Computed values

Crystal  Symmetry  Case  Method  Remark  Result
Nb2W2S5Te3  Cm  point defect Cl_S (site 2 of 5), 1/10 substitution  r²SCAN+D3(BJ)  doubtful: the cells may differ in a second way, such as a distortion that only some of them made, so their differences needn't come from the stated change  density of states within about 0.4 eV of the Fermi level 0.334 states/eV per atom
ScNi2Al2  P4/nmm  (100) facet, 5.7 Å thin film  DFT-r2SCAN  -  mean distance to the nearest neighbour 2.404 Å; distance between the film's outermost nuclei 4.051 Å; shortest distance between two atoms 2.263 Å
In2Ga2N3As  R3m  neutral point defect V_N (next to 1 Ga), pure-element reservoirs, 32-atom supercell  DFT-PBEsol  -  formation energy 1.32 eV
Ni6SiS2  I4mm  -  DFT-PBEsol  -  volume 11.8 Å³/atom
FeCo3Al2  P4/mmm  -  DFT-PBEsol  doubtful: the average over energy may be far from the value at the Fermi level itself, and can even change the other way  density of states within about 0.4 eV of the Fermi level 0.490 states/eV per atom; spin polarisation near the Fermi level -7.91 %
TaMoS2Te2  P3m1  point defect Cl_S (site 2 of 4), 1/12 substitution  DFT-PBEsol  -  density of states within about 0.4 eV of the Fermi level 0.643 states/eV per atom; net spin moment of the cell 0.000 μB; largest spin moment on one atom 0.000 μB
TaIrZn2  F-43m  (110) facet, 13.1 Å thin film  HISS  -  theoretical band gap 0.00 eV
Co4Pt5Cu  P4/mmm  (101) surface, 10.6 Å film  DFT-PBEsol  -  surface energy 2.40 J/m2
Mg2Au4AgZn  P4/mmm  -  HSE12s  -  density of states within about 0.4 eV of the Fermi level 0.237 states/eV per atom
UNi4Zn  F-43m  neutral Ni vacancy, 24-atom cell  optB86b-vdW  -  density of states within about 0.4 eV of the Fermi level 1.290 states/eV per atom
PtB  P-3m1  (11-20) facet, 4.6 Å thin film  HISS+SOC  -  theoretical band gap 0.00 eV
Ba2Ga3Si  Fmmm  -  DFT-HSE06  -  density of states within about 0.4 eV of the Fermi level 0.339 states/eV per atom